Calculated properties

Crystal & Space group & Method & D(E) averaged from about 0.2 eV below to about 0.2 eV above E$_F$ [states/eV per atom] & Spin polarisation of the electronic states near the Fermi level [%] & Largest local magnetic moment (spin contribution) [μB] \\
\hline
MnSi$_2$ & P6$_4$22, #181 & MS-PBEl & 0.295 & 100 & 1.130 \\